Relaxed structures from a DFT study of these cases:
- an N vacancy with added 2 F near the interface of Si3N4 on the polar faces of Al0.25Ga0.75N
- an N vacancy near the interface of Si3N4 on the polar faces of Al0.25Ga0.75N

They can include metastable forms and reference structures, such as a clean host or a free molecule. Learned potentials proposed many of the starting structures, and made any amorphous part.

A periodic cell (Al20F2Ga55H21N145Si50, net moment 1 μB), relaxed in r2SCAN:
293
Lattice="11.4786 0 0 -0.4415 11.4701 0 -0.3003 -0.2072 23.7841" pbc="T T T"
H 7.277 10.313 0.014
N 10.195 1.202 0.471
N 0.039 6.633 0.538
N 9.171 4.409 0.679
N 6.989 1.983 0.772
N 3.83 2.717 0.83
N 0.747 3.524 0.835
N 6.089 5.029 0.764
N 2.126 8.9 0.826
N 10.561 9.682 0.81
N 4.303 11.082 0.771
N 1.635 0.419 0.936
N 3.102 5.808 0.936
N 8.302 7.373 0.917
N 5.245 8.045 0.902
N 7.468 10.424 1
Ga 8.74 2.499 1.235
Al 0.404 1.681 1.345
Ga 10.139 7.86 1.325
Al 9.249 10.97 1.302
Ga 6.536 0.281 1.412
Ga 3.359 0.896 1.427
Ga 5.688 3.19 1.389
Ga 2.578 4.1 1.446
Ga 10.949 4.875 1.393
Ga 7.833 5.574 1.441
Al 4.764 6.272 1.44
Ga 1.792 7.051 1.361
Al 0.84 10.189 1.399
Ga 6.987 8.635 1.538
Ga 3.901 9.332 1.484
N 8.791 2.518 3.243
N 9.23 10.941 3.22
N 0.36 1.758 3.26
N 5.666 3.324 3.348
N 10.965 4.849 3.304
N 10.103 7.846 3.288
N 0.863 10.077 3.31
N 6.531 0.211 3.36
N 3.495 0.957 3.372
N 2.578 4.06 3.394
N 7.826 5.551 3.366
N 4.827 6.332 3.363
N 1.739 7.115 3.358
N 6.95 8.617 3.449
N 3.9 9.323 3.409
Ga 1.688 0.448 3.905
Ga 10.1 1.246 3.929
Ga 7 2.016 3.924
Ga 9.204 4.286 3.941
Al 3.044 5.833 3.913
Ga 10.55 9.655 3.918
Ga 3.905 2.757 3.974
Ga 0.808 3.521 3.954
Al 6.087 5.059 3.966
Ga -0.027 6.612 3.978
Ga 8.334 7.346 3.971
Al 5.216 8.082 4.003
Al 2.14 8.859 3.983
Ga 7.46 10.442 3.957
Ga 4.349 11.147 4.023
N 3.005 5.85 5.838
N 1.702 0.464 5.873
N 10.102 1.232 5.878
N 6.994 1.961 5.896
N 3.902 2.755 5.914
N 0.779 3.55 5.907
N 9.255 4.3 5.893
N 6.108 5.045 5.854
N -0.022 6.562 5.929
N 8.336 7.364 5.92
N 5.193 8.135 5.885
N 2.171 8.855 5.883
N 10.541 9.658 5.871
N 7.43 10.465 5.911
N 4.379 11.132 5.974
Al 6.554 0.218 6.529
Ga 3.462 0.969 6.547
Ga 0.392 1.74 6.543
Ga 8.77 2.495 6.512
Ga 5.672 3.257 6.527
Ga 2.576 4.055 6.509
Al 10.986 4.806 6.51
Ga 7.875 5.547 6.477
Ga 4.775 6.325 6.512
Al 1.731 7.101 6.484
Ga 10.131 7.878 6.506
Ga 6.97 8.663 6.48
Al 3.894 9.373 6.517
Ga 0.843 10.151 6.534
Ga 9.219 10.928 6.539
N 6.552 0.219 8.433
N 10.987 4.801 8.401
N 7.831 5.558 8.435
N 1.736 7.103 8.375
N 6.945 8.647 8.449
N 3.925 9.338 8.405
N 3.442 1.008 8.502
N 0.434 1.701 8.497
N 8.772 2.5 8.454
N 5.642 3.288 8.487
N 2.624 4.013 8.462
N 4.835 6.325 8.472
N 10.108 7.904 8.46
N 0.857 10.193 8.497
N 9.228 10.931 8.487
Ga 8.309 7.373 8.86
Ga 9.213 4.302 9.029
Al 6.104 5.037 9.034
Ga -0.021 6.595 9.019
Al 5.211 8.101 9.034
Al 1.737 0.46 9.145
Ga 10.127 1.249 9.137
Ga 6.994 2.001 9.096
Al 3.902 2.762 9.092
Ga 0.849 3.515 9.114
Ga 3.025 5.811 9.09
Ga 2.156 8.868 9.125
Ga 7.457 10.437 9.111
Ga 4.321 11.142 9.061
Ga 10.57 9.697 9.156
F 8.839 6.944 10.779
N 6.121 5.002 10.929
N 0.063 6.611 10.946
N 5.165 8.105 10.915
N 1.756 0.443 11.038
N 3.903 2.77 10.996
N 9.206 4.269 10.957
N 2.993 5.82 11.036
N 4.288 11.058 11
N 10.128 1.313 11.075
N 7.051 1.994 11.071
N 0.816 3.496 11.057
N 2.171 8.816 11.093
N 10.571 9.723 11.126
N 7.476 10.46 11.067
Ga 10.997 4.835 11.515
Ga 6.941 8.652 11.544
Ga 6.485 0.178 11.603
Al 8.821 2.537 11.591
Ga 5.655 3.213 11.639
Ga 7.817 5.414 11.647
Ga 4.784 6.285 11.558
Al 3.907 9.294 11.619
Ga 3.496 0.976 11.687
Al 1.734 7.06 11.684
Ga 10.378 7.944 11.664
Al 0.445 1.637 11.787
Ga 2.565 4.027 11.794
Ga 9.233 11.047 11.827
Ga 0.932 10.185 11.9
F -0.034 0.113 12.955
H 1.142 2.152 13.122
H 3.853 1.163 13.296
N 6.06 -0.024 13.419
N 8.954 2.937 13.399
N 5.024 6.106 13.448
N 6.98 8.273 13.43
N 10.814 5.187 13.451
N 8.109 5.773 13.475
N 10.01 7.803 13.486
N 1.402 7.151 13.553
N 4.059 8.693 13.565
N 5.548 3.157 13.705
N 2.928 4.307 13.666
N 8.962 0.006 13.846
N 1.579 9.826 13.831
H 0 4.518 13.879
Si 9.178 4.556 13.943
H 6.516 3.382 13.96
Si 8.399 7.43 13.988
Si 5.483 7.617 14.042
H 4.267 9.627 13.96
Si -0.191 6.817 14.135
Si 4.534 4.663 14.206
H 0.485 2.687 14.301
Si 2.384 8.352 14.33
Si 5.501 1.32 14.405
H 9.27 10.985 14.381
Si 6.909 11.202 14.503
Si 8.785 1.721 14.591
N 7.183 1.406 15.131
N 0.529 3.398 15.053
Si 2.156 3.9 15.13
Si 0.846 10.607 15.093
N 1.475 0.805 15.391
N 9.19 4.331 15.61
N 10.633 10.627 15.567
N 3.351 2.723 15.699
N 8.464 7.865 15.697
N 4.608 0.437 15.769
N 10.051 1.834 15.792
N 5.685 7.65 15.754
N 6.557 10.174 15.791
N 4.695 4.825 15.939
N -0.391 6.785 15.876
N 2.803 8.04 16.015
Si -0.144 0.795 16.146
Si 2.978 1.166 16.147
Si 10.593 3.449 16.052
H 9.035 5.127 16.214
N 1.943 5.255 16.262
Si 7.028 8.592 16.292
N 1.274 10.024 16.747
Si 4.521 3.33 16.829
Si 9.798 7.59 16.753
Si 4.366 7.923 16.755
Si 5.237 10.859 16.78
H 6.39 2.039 16.901
Si 0.49 5.741 17.02
Si 3.441 5.388 17.058
Si -0.368 10.196 17.173
N 4.235 9.565 17.401
N 11.049 4.209 17.488
Si 2.496 9.164 17.45
N 5.679 2.35 17.571
H 6.798 6.042 17.693
N 2.568 1.352 17.798
N 10.297 8.909 17.808
N -0.159 0.315 17.88
N 9.384 6.438 17.941
N 6.842 0.115 18.029
N 4.058 6.693 17.955
N 7.082 8.761 18.006
N 3.487 3.995 18.052
H 1.985 0.629 18.193
H 8.727 2.138 18.525
N 0.594 6.741 18.451
Si 7.915 5.991 18.649
Si 7.362 10.357 18.733
Si 2.653 2.733 18.795
Si 10.047 3.883 18.925
Si 5.909 1.274 19.002
N 9.624 2.203 19
N 8.342 4.428 19.198
Si 10.553 6.511 19.229
N 2.093 8.847 19.192
Si 10.346 0.681 19.289
N 8.964 10.666 19.372
Si 10.098 9.293 19.507
Si 6.491 8.123 19.572
Si 4.266 6.277 19.678
N 4.967 -0.06 19.809
N 1.277 3.028 19.824
Si 1.595 7.267 19.798
N 10.912 4.98 19.946
N 3.786 2.309 19.992
N 5.415 4.904 20.021
N 2.555 5.858 20.13
N 7.487 6.86 20.104
N 4.883 7.923 20.128
N 6.384 2.478 20.224
N 9.889 7.767 20.18
N 6.627 9.752 20.171
Si 7.097 4.044 20.294
N 2.129 0.317 20.369
Si 1.707 10.062 20.437
Si 1.112 4.654 20.471
N -0.039 9.885 20.463
Si 3.762 0.744 20.65
Si 4.881 3.371 20.609
Si 4.771 9.738 20.655
Si 1.116 1.596 20.91
N 10.977 0.932 21.006
H -0.397 10.699 20.978
Si 8.682 7.372 21.327
N 0.698 7.37 21.421
H 0.159 8.236 21.379
N 3.129 9.877 21.53
Si 7.251 10.095 21.769
N 8.358 0.284 22.016
N 7.341 4.319 22.033
N 0.767 4.831 22.186
N 9.536 6.031 22.223
N 8.194 8.746 22.178
N 4.064 0.943 22.329
N 4.502 3.65 22.268
N 5.523 10.149 22.259
H 7.554 0.827 22.355
Si 9.799 1.257 22.373
N 1.66 2.298 22.395
N 10.1 3.038 22.378
H 5.469 6.144 22.393
Si -0.171 6.244 22.501
Si 8.95 4.405 22.687
Si 5.76 4.752 22.793
Si 4.043 10.829 22.806
Si 3.416 2.415 22.893
Si 0.363 3.351 22.896
H 1.902 8.673 23.589
H 10.207 9.449 23.57
H 7.944 7.325 23.69
H 4.978 7.898 23.665

A periodic cell (Al20F2Ga55H21N145Si50, charge -1), relaxed in r2SCAN:
293
Lattice="11.4786 0 0 -0.4415 11.4701 0 -0.3003 -0.2072 23.7841" pbc="T T T"
H 7.242 10.35 0.007
N 10.187 1.21 0.474
N 0.028 6.638 0.543
N 9.165 4.419 0.673
N 6.981 1.999 0.771
N 3.827 2.729 0.828
N 0.737 3.53 0.841
N 6.083 5.041 0.753
N 2.107 8.911 0.828
N 10.547 9.692 0.807
N 4.3 11.091 0.77
N 1.622 0.428 0.938
N 3.087 5.819 0.934
N 8.29 7.384 0.905
N 5.229 8.054 0.891
N 7.455 10.439 0.99
Ga 8.73 2.515 1.24
Ga 10.125 7.87 1.326
Al 9.236 10.98 1.303
Ga 6.526 0.299 1.417
Ga 3.348 0.906 1.424
Al 0.392 1.689 1.355
Ga 5.681 3.207 1.392
Ga 2.568 4.11 1.448
Ga 10.938 4.883 1.402
Ga 7.825 5.586 1.437
Al 4.752 6.28 1.435
Ga 1.776 7.061 1.37
Al 0.821 10.2 1.404
Ga 6.972 8.648 1.524
Ga 3.885 9.343 1.477
N 8.772 2.539 3.246
N 9.212 10.956 3.217
N 0.339 1.773 3.265
N 5.648 3.345 3.347
N 10.942 4.866 3.313
N 10.079 7.86 3.282
N 0.834 10.091 3.313
N 6.508 0.232 3.355
N 3.471 0.973 3.368
N 2.557 4.074 3.393
N 7.807 5.567 3.358
N 4.807 6.342 3.354
N 1.711 7.127 3.362
N 6.926 8.633 3.431
N 3.872 9.338 3.398
Ga 1.664 0.461 3.91
Ga 10.076 1.261 3.934
Ga 6.981 2.036 3.929
Al 3.023 5.848 3.914
Ga 10.521 9.662 3.934
Ga 7.437 10.459 3.949
Ga 3.888 2.773 3.975
Ga 0.784 3.539 3.962
Ga 9.177 4.31 3.962
Al 6.073 5.079 3.975
Ga -0.061 6.633 3.997
Ga 8.309 7.362 3.974
Al 5.191 8.095 3.991
Al 2.113 8.873 3.983
Ga 4.326 11.162 4.015
N 2.973 5.869 5.832
N 1.668 0.479 5.877
N 10.07 1.254 5.878
N 6.967 1.986 5.892
N 3.88 2.774 5.911
N 0.748 3.574 5.913
N 9.218 4.333 5.912
N 6.093 5.072 5.862
N -0.069 6.592 5.946
N 8.298 7.389 5.902
N 5.151 8.148 5.858
N 2.134 8.873 5.878
N 10.499 9.661 5.886
N 7.399 10.494 5.887
N 4.348 11.151 5.959
Al 6.524 0.241 6.52
Ga 3.434 0.985 6.541
Ga 0.355 1.761 6.543
Ga 8.739 2.523 6.523
Ga 5.653 3.285 6.534
Ga 2.553 4.076 6.505
Al 10.95 4.834 6.525
Ga 7.851 5.607 6.545
Ga 4.75 6.345 6.509
Al 1.691 7.117 6.482
Ga 6.935 8.684 6.467
Al 3.864 9.39 6.501
Ga 0.799 10.16 6.539
Ga 9.18 10.944 6.537
Ga 10.053 7.89 6.581
N 6.504 0.262 8.416
N 10.956 4.829 8.414
N 1.698 7.112 8.366
N 6.844 8.72 8.365
N 3.874 9.364 8.381
N 3.402 1.027 8.492
N 0.39 1.728 8.5
N 8.74 2.523 8.46
N 5.617 3.313 8.49
N 2.604 4.032 8.453
N 7.807 5.621 8.492
N 4.804 6.339 8.464
N 10.01 7.912 8.534
N 0.807 10.203 8.503
N 9.178 10.947 8.479
Ga -0.068 6.633 9.043
Al 5.167 8.13 9.006
Al 1.695 0.478 9.117
Ga 10.074 1.25 9.137
Ga 6.965 2.02 9.108
Al 3.88 2.777 9.085
Ga 0.826 3.556 9.082
Ga 9.172 4.336 9.051
Al 6.09 5.061 9.051
Ga 3.002 5.834 9.086
Ga 2.129 8.873 9.09
Ga 7.388 10.455 9.085
Ga 4.288 11.16 9.051
Ga 8.145 7.489 9.197
Ga 10.502 9.702 9.172
N 6.121 4.983 10.949
N 5.139 8.103 10.887
N 1.682 0.479 11.014
N 3.888 2.768 10.982
N 0.831 3.545 11.03
N 9.21 4.204 10.971
N 3.01 5.824 11.035
N 0.138 6.623 10.962
F 9.124 6.708 11.043
N 7.401 10.435 11.034
N 4.244 11.07 10.984
N 10.107 1.266 11.087
N 7.032 1.975 11.081
N 2.189 8.813 11.053
N 10.542 9.749 11.151
Ga 7.034 8.507 11.348
Ga 10.98 4.868 11.516
Ga 4.8 6.294 11.546
Ga 6.446 0.156 11.621
Al 0.393 1.769 11.602
Al 8.803 2.501 11.624
Ga 5.64 3.192 11.643
Al 3.925 9.3 11.609
Ga 3.45 0.974 11.686
Ga 7.827 5.385 11.671
Al 1.776 7.069 11.706
Ga 10.437 7.956 11.698
Ga 0.955 10.153 11.738
Ga 2.589 4.051 11.773
Ga 9.085 11.022 11.87
H 0.627 2.051 13.124
H 3.566 1.108 13.26
N 7.011 8.239 13.338
F -0.379 11.336 13.25
N 5.979 -0.014 13.44
N 8.951 2.943 13.42
N 5.006 6.099 13.447
N 10.829 5.2 13.458
N 8.119 5.766 13.507
N 10.054 7.831 13.525
N 1.436 7.198 13.579
N 4.075 8.713 13.561
N 8.895 0.052 13.713
N 5.532 3.124 13.718
N 2.919 4.261 13.663
N 1.606 9.871 13.764
H 0.015 4.527 13.876
H 4.321 9.654 13.922
H 6.505 3.354 13.956
Si 9.184 4.551 13.966
Si 8.421 7.432 13.969
Si 5.514 7.618 13.999
Si -0.155 6.826 14.149
Si 4.528 4.643 14.194
H 0.419 2.704 14.292
Si 2.399 8.43 14.355
Si 6.931 11.184 14.426
Si 5.565 1.311 14.492
Si 8.804 1.639 14.525
Si 0.571 10.895 14.508
N 0.519 3.398 15.058
Si 2.159 3.85 15.138
N 7.206 1.378 15.16
H 9.823 10.184 15.306
N 1.391 0.805 15.393
N 9.202 4.342 15.634
N 10.714 10.567 15.618
N 3.313 2.632 15.712
N 5.712 7.64 15.724
N 8.509 7.907 15.687
N 4.617 0.406 15.809
N 10.037 1.811 15.793
N 6.591 10.168 15.758
N 4.68 4.764 15.926
N -0.353 6.782 15.889
N 2.804 8.117 16.043
Si 10.586 3.438 16.055
Si -0.168 0.82 16.235
Si 2.934 1.047 16.189
H 9.091 5.157 16.223
N 1.961 5.237 16.254
Si 7.05 8.593 16.277
Si 9.849 7.613 16.749
Si 4.389 7.914 16.732
Si 4.486 3.267 16.819
Si 5.286 10.835 16.773
H 6.404 2.041 16.905
Si 3.46 5.364 17.048
Si 0.518 5.728 17.025
N 1.531 10.32 17.076
Si -0.087 10.212 17.263
N 11.062 4.193 17.496
Si 2.603 9.212 17.546
N 4.351 9.519 17.453
N 5.681 2.336 17.573
H 6.831 6.049 17.679
N 2.532 1.379 17.817
N 10.432 8.938 17.778
N -0.164 0.321 17.893
N 9.415 6.466 17.938
N 4.082 6.674 17.935
N 6.881 0.108 18.029
N 7.133 8.754 17.999
N 3.49 3.984 18.051
H 2.144 0.589 18.305
H 8.755 2.128 18.501
N 0.635 6.719 18.467
Si 7.948 5.999 18.636
Si 7.392 10.346 18.731
Si 2.646 2.745 18.805
Si 10.064 3.875 18.931
Si 5.935 1.262 18.991
N 9.63 2.194 19.017
N 8.361 4.432 19.186
Si 10.585 6.509 19.227
Si 10.352 0.674 19.306
N 2.19 8.786 19.272
N 8.993 10.646 19.371
Si 10.144 9.29 19.475
Si 6.513 8.118 19.559
Si 4.287 6.268 19.664
N 4.982 -0.059 19.808
N 1.273 3.023 19.843
Si 1.634 7.239 19.828
N 3.778 2.315 20.003
N 5.436 4.898 20.009
N 10.922 4.977 19.953
N 7.514 6.859 20.094
N 4.913 7.908 20.127
N 6.396 2.474 20.215
N 2.585 5.829 20.151
N 9.917 7.774 20.165
N 6.645 9.746 20.166
Si 7.108 4.047 20.277
N 2.153 0.303 20.394
N 0.001 9.88 20.435
Si 1.748 10.04 20.448
Si 1.121 4.646 20.486
Si 4.893 3.368 20.6
Si 3.783 0.75 20.655
Si 4.794 9.73 20.657
Si 1.132 1.584 20.922
N 10.991 0.92 21.017
H -0.363 10.689 20.956
Si 8.706 7.377 21.313
N 0.713 7.357 21.438
H 0.179 8.224 21.379
N 3.162 9.874 21.554
Si 7.274 10.091 21.763
N 8.372 0.284 22.005
N 7.349 4.32 22.022
N 0.771 4.828 22.199
N 9.545 6.033 22.216
N 8.219 8.746 22.172
H 7.562 0.827 22.326
N 4.09 0.952 22.333
N 4.513 3.654 22.26
N 5.55 10.155 22.26
Si 9.806 1.258 22.378
N 1.667 2.295 22.406
N 10.105 3.037 22.377
H 5.481 6.148 22.377
Si -0.167 6.241 22.511
Si 8.954 4.409 22.681
Si 5.767 4.758 22.783
Si 4.066 10.836 22.808
Si 3.427 2.422 22.891
Si 0.366 3.349 22.902
H 1.879 8.68 23.59
H 10.189 9.456 23.567
H 7.938 7.336 23.677
H 4.957 7.904 23.654

A periodic cell (Al20F2Ga55H21N145Si50, charge -1), relaxed in r2SCAN:
293
Lattice="11.4786 0 0 -0.4415 11.4701 0 -0.3003 -0.2072 23.7841" pbc="T T T"
H 7.312 10.293 0.015
N 10.202 1.188 0.471
N 0.044 6.624 0.538
N 9.175 4.399 0.676
N 6.995 1.963 0.766
N 3.832 2.705 0.829
N 0.752 3.513 0.833
N 6.093 5.017 0.764
N 2.131 8.888 0.84
N 10.569 9.669 0.818
N 4.308 11.068 0.773
N 1.64 0.402 0.936
N 3.105 5.799 0.929
N 8.308 7.362 0.916
N 5.251 8.034 0.903
N 7.48 10.409 1.003
Ga 8.745 2.483 1.236
Al 0.412 1.668 1.349
Ga 10.144 7.848 1.336
Al 9.259 10.954 1.321
Ga 6.546 0.261 1.419
Ga 3.364 0.881 1.433
Ga 5.694 3.172 1.387
Ga 10.955 4.865 1.395
Ga 7.839 5.563 1.443
Al 4.766 6.262 1.445
Ga 1.795 7.038 1.374
Al 0.844 10.175 1.416
Ga 2.584 4.092 1.45
Ga 6.993 8.621 1.545
Ga 3.909 9.319 1.496
N 8.8 2.493 3.235
N 9.238 10.915 3.236
N 0.368 1.741 3.261
N 5.671 3.301 3.339
N 10.976 4.838 3.302
N 10.108 7.828 3.29
N 0.866 10.059 3.325
N 6.542 0.185 3.365
N 3.501 0.937 3.374
N 2.586 4.047 3.393
N 7.831 5.531 3.361
N 4.829 6.321 3.362
N 1.741 7.1 3.367
N 6.957 8.598 3.449
N 3.909 9.304 3.42
Ga 1.694 0.43 3.919
Ga 10.109 1.222 3.939
Ga 7.007 1.994 3.927
Ga 9.214 4.264 3.934
Al 3.049 5.819 3.927
Ga 3.91 2.739 3.977
Ga 0.815 3.506 3.959
Al 6.087 5.039 3.958
Ga -0.029 6.601 4
Ga 8.34 7.328 3.983
Al 5.232 8.065 4.026
Al 2.148 8.841 4
Ga 10.554 9.627 3.952
Ga 7.467 10.412 3.989
Ga 4.357 11.129 4.035
N 6.095 5.019 5.83
N 3.006 5.836 5.846
N 1.708 0.439 5.881
N 10.114 1.201 5.882
N 7.002 1.934 5.891
N 3.903 2.733 5.91
N 0.79 3.531 5.905
N 9.274 4.267 5.867
N -0.027 6.554 5.947
N 8.341 7.329 5.909
N 5.219 8.117 5.907
N 2.185 8.836 5.897
N 10.542 9.615 5.904
N 7.441 10.423 5.941
N 4.388 11.112 5.981
Al 6.568 0.19 6.541
Ga 8.78 2.473 6.507
Ga 5.678 3.236 6.523
Ga 2.584 4.038 6.519
Al 10.994 4.789 6.508
Ga 7.877 5.513 6.457
Ga 4.785 6.307 6.521
Al 1.729 7.084 6.501
Al 3.914 9.35 6.535
Ga 3.469 0.949 6.556
Ga 0.4 1.722 6.551
Ga 10.091 7.841 6.592
Ga 7.011 8.605 6.567
Ga 0.845 10.124 6.554
Ga 9.23 10.9 6.568
N 7.81 5.427 8.342
N 6.565 0.193 8.438
N 8.787 2.455 8.439
N 11.004 4.789 8.39
N 1.737 7.09 8.389
N 3.949 9.319 8.424
N 3.449 0.991 8.507
N 0.449 1.69 8.501
N 5.631 3.246 8.471
N 2.633 4.001 8.468
N 4.841 6.311 8.476
N 10.051 7.859 8.544
N 7 8.578 8.523
N 0.866 10.174 8.512
N 9.246 10.907 8.516
Ga 9.219 4.269 8.994
Al 6.103 4.992 9.024
Ga -0.037 6.596 9.029
Al 5.255 8.083 9.047
Ga 10.141 1.233 9.146
Ga 7.004 1.987 9.085
Al 3.906 2.747 9.102
Ga 0.852 3.513 9.118
Ga 3.035 5.803 9.1
Ga 2.173 8.853 9.127
Ga 7.471 10.396 9.121
Ga 4.336 11.131 9.067
Al 1.745 0.449 9.153
Ga 8.262 7.165 9.216
Ga 10.577 9.662 9.199
N 9.233 4.299 10.912
N 6.111 4.984 10.909
N 5.235 8.121 10.94
N 1.794 0.481 11.046
N 3.919 2.783 11.007
N 3.005 5.84 11.046
N 0.034 6.664 10.958
N 4.3 11.073 11.012
N 10.15 1.363 11.073
N 7.058 2.032 11.055
N 0.825 3.533 11.058
N 2.208 8.819 11.095
N 7.463 10.552 11.077
F 8.657 8.352 11.174
N 10.706 9.843 11.178
Ga 7.904 5.727 11.329
Ga 10.987 4.869 11.491
Ga 6.488 0.255 11.598
Al 8.825 2.597 11.561
Ga 5.686 3.267 11.634
Ga 4.829 6.267 11.554
Al 3.932 9.299 11.617
Ga 3.521 1.012 11.684
Al 1.739 7.07 11.686
Ga 10.455 8.062 11.733
Ga 6.861 8.848 11.671
Al 0.484 1.679 11.81
Ga 2.575 4.036 11.802
Ga 9.269 11.107 11.825
Ga 1.014 10.228 11.889
F -0.029 0.306 13.018
H 1.354 2.21 13.068
H 3.933 1.203 13.326
N 8.136 5.843 13.33
N 6.07 -0.021 13.413
N 8.951 2.962 13.372
N 10.822 5.215 13.428
N 5.035 6.122 13.457
N 10.057 7.857 13.541
N 6.983 8.304 13.457
N 1.416 7.175 13.558
N 4.072 8.71 13.57
N 5.559 3.179 13.707
N 2.944 4.334 13.673
N 8.964 0.031 13.842
H -0.007 4.534 13.85
N 1.602 9.862 13.833
Si 9.148 4.608 13.85
H 6.527 3.4 13.958
Si 8.425 7.439 13.958
H 4.285 9.645 13.961
Si -0.177 6.829 14.142
Si 5.49 7.624 14.052
Si 4.551 4.676 14.206
H 0.498 2.694 14.292
Si 2.396 8.376 14.327
Si 5.476 1.33 14.374
H 9.274 11.017 14.379
Si 6.913 11.228 14.504
Si 8.777 1.753 14.565
N 0.529 3.411 15.031
N 7.177 1.427 15.119
Si 2.16 3.909 15.119
Si 0.846 10.633 15.088
N 1.473 0.827 15.401
N 9.178 4.382 15.535
N 10.631 10.651 15.56
N 3.352 2.731 15.7
N 8.464 7.858 15.691
N 4.606 0.44 15.767
N 10.039 1.863 15.779
N 5.685 7.659 15.763
N 6.562 10.187 15.79
N 4.703 4.833 15.946
N -0.378 6.787 15.884
Si 10.568 3.487 16.002
N 2.805 8.054 16.016
Si -0.154 0.823 16.138
Si 2.982 1.174 16.148
H 9.014 5.17 16.146
N 1.943 5.253 16.269
Si 7.035 8.6 16.282
Si 9.801 7.593 16.743
N 1.27 10.037 16.744
Si 4.526 3.335 16.826
Si 4.367 7.933 16.76
Si 5.238 10.867 16.772
H 6.384 2.035 16.888
Si 0.489 5.742 17.018
Si 3.444 5.39 17.058
Si -0.374 10.212 17.162
Si 2.493 9.176 17.442
N 4.235 9.575 17.406
N 11.022 4.217 17.46
N 5.681 2.35 17.568
H 6.794 6.053 17.689
N 2.577 1.353 17.802
N 10.299 8.918 17.8
N -0.167 0.33 17.873
N 9.382 6.449 17.94
N 6.847 0.12 18.028
N 4.055 6.698 17.956
N 7.086 8.767 18.001
N 3.494 3.998 18.056
H 1.981 0.635 18.188
H 8.738 2.131 18.485
N 0.593 6.738 18.454
Si 7.914 5.998 18.64
Si 7.364 10.36 18.729
Si 2.658 2.735 18.794
Si 10.038 3.884 18.904
Si 5.915 1.277 18.997
N 9.614 2.204 19
N 8.335 4.432 19.186
Si 10.55 6.511 19.224
N 2.092 8.848 19.187
Si 10.343 0.686 19.285
N 8.966 10.668 19.37
Si 10.102 9.294 19.498
Si 6.494 8.127 19.565
Si 4.264 6.28 19.676
N 4.971 -0.054 19.808
N 1.274 3.028 19.816
Si 1.594 7.267 19.795
N 10.906 4.974 19.933
N 3.778 2.314 20.002
N 5.414 4.907 20.024
N 2.555 5.86 20.131
N 7.488 6.863 20.099
N 4.887 7.926 20.125
N 6.382 2.482 20.22
N 9.892 7.769 20.177
N 6.628 9.755 20.167
Si 7.096 4.049 20.288
N 2.131 0.316 20.368
Si 1.708 10.062 20.433
Si 1.104 4.652 20.465
N -0.037 9.886 20.458
Si 3.764 0.745 20.65
Si 4.88 3.373 20.61
Si 4.773 9.74 20.65
Si 1.117 1.596 20.905
N 10.978 0.933 21.001
H -0.396 10.7 20.973
Si 8.684 7.372 21.323
N 0.699 7.368 21.422
H 0.157 8.232 21.38
N 3.131 9.875 21.526
Si 7.25 10.094 21.766
N 8.359 0.281 22.017
N 7.344 4.317 22.03
N 0.763 4.826 22.18
N 9.539 6.029 22.219
N 8.194 8.746 22.174
N 4.065 0.936 22.33
N 4.506 3.645 22.271
N 5.524 10.147 22.256
H 7.56 0.82 22.374
Si 9.802 1.25 22.376
N 1.662 2.295 22.39
N 10.103 3.031 22.378
H 5.471 6.137 22.396
Si -0.169 6.241 22.503
Si 8.954 4.4 22.686
Si 5.763 4.746 22.796
Si 4.044 10.822 22.808
Si 3.418 2.408 22.893
Si 0.366 3.346 22.895
H 1.906 8.663 23.602
H 10.218 9.442 23.578
H 7.951 7.314 23.689
H 4.982 7.89 23.667
